Computed values

- Sb4Ga2PNAs4 (C222): DFT-PBE density of electronic states g(E) within roughly 0.4 eV on either side of the Fermi level 0.443 states/eV per atom
- OsC₂ (Pmmn, #59), lattice parameters set to OsB₂ values: DFT (r2SCAN) density of electronic states g(E) within roughly 0.4 eV on either side of the Fermi level 0.275 states/eV per atom
- TiTa₂Co₉ (P4/mmm, #123), under 5 GPa pressure: DFT-PBE density of electronic states g(E) within roughly 0.4 eV on either side of the Fermi level 1.050 states/eV per atom
- B2 CuPd (Pm-3m): WC (remark: doubtful) density of electronic states g(E) within roughly 0.4 eV on either side of the Fermi level 0.676 states/eV per atom